Ba₂O₆RuSr (#87) was studied in vdW-DF2 (remark: not the ground state), where its magnetic moment equals 0.20 μB per atom. CoFeNi₂ (#123) was studied in OFR2, where its magnetic moment equals 1.40 μB per atom. Co₃Hf (#221) was studied in LDA, where its magnetic moment equals 0.16 μB per atom. Measurements on Co3Hf (C15, Fd-3m) find a saturation moment per atom of 0.09 μB. BaFe₂O₆ (#162) was studied in HSE06 (remark: not the ground state), where its magnetic moment equals 0.67 μB per atom. Heusler AlCo₂Nb (#225) (+3% [001]/[110] shear strain) was studied in r2SCAN+rVV10, where its magnetic moment equals 0.50 μB per atom. As measured, unstrained AlCo2Nb (Fm-3m) has a saturation moment per atom of 0.338 μB (at 4.2 or 5 K). ReCr5 (P2/m) was studied in PBEsol (remark: doubtful: it relaxed to a cell whose proportions differ from the given one's by over 8%), where its magnetic moment equals 0.01 μB per atom. Within optB88-vdW, AlB2-type B₂Mn (+3.38% [0001]/[112̄0] shear strain) is found to have a magnetic moment of 0.00 μB per atom. As measured, unstrained B2Mn (AlB2 type, P6/mmm) has a saturation moment per atom of 0.0833 μB (bulk magnetic measurements). Within PBEsol, Fe₄PdZr (#216) is found to have a magnetic moment of 1.28 μB per atom. L21 Co₂GaTi (+1.5% equibiaxial strain in (001)) was studied in r2SCAN, where its magnetic moment equals 0.26 μB per atom. As measured, unstrained Co2GaTi (L2_1, Fm-3m) has a saturation moment per atom of 0.188 μB. Within v2-sregTM, Heusler Co₂GaTa is found to have a magnetic moment of 0.50 μB per atom. Within r2SCAN, Al₃Fe₂Mn (#123) is found to have a magnetic moment of 0.60 μB per atom. F₅SrTi (#15) was studied in r2SCANh, where its magnetic moment equals 0.14 μB per atom. Within PBEsol, FeGa₂Rh₃ (#123) is found to have a magnetic moment of 0.68 μB per atom. Within r2SCAN+SOC, B2 CoFe is found to have a magnetic moment of 2.40 μB per atom. Experimentally, it has a saturation moment per atom of 2.35 μB (CuZn type, 0 K, ordered state). Within WC, hexagonal FeGe (P6/mmm) (-3.6% uniaxial strain along [1-100]) is found to have a magnetic moment of 0.68 μB per atom. Experiment gives unstrained FeGe (B20, P213) a saturation moment per atom of 0.5 μB (bulk, field-saturated helimagnet). Within r2SCAN+rVV10, CsFe₂O₄Rb₃ (#38) is found to have a magnetic moment of 0.80 μB per atom. ReSe₂Te₂W (#156) was studied in HISS, where its magnetic moment equals 0.17 μB per atom. Within rev-vdW-DF2+U, CaNi₄O₈ (#166) (-1.5% uniaxial deformation along [0001], cell otherwise fixed) is found to have a magnetic moment of 0.15 μB per atom. AgTi (#51) (-2.4% equibiaxial strain in (010)) was studied in PBEsol, where its magnetic moment equals 0.47 μB per atom. MnPt₅ (#65) (+2% biaxial strain parallel to (010), zero out-of-plane strain) was studied in SCAN+rVV10, where its magnetic moment equals 0.88 μB per atom. Within PBEsol, FeNi₂Pt (#22) is found to have a magnetic moment of 1.10 μB per atom. Sr2Pd2FeRuGe4 (C222) was studied in HSE06 (remark: doubtful: the cell isn't fully relaxed), where its magnetic moment equals 0.32 μB per atom. EuGe₃Pd (#107) was studied in N12, where its magnetic moment equals 1.36 μB per atom. B2 MnNi (uniaxial [110] strain of -0.8%) was studied in r2SCAN-L, where its magnetic moment equals 2.25 μB per atom.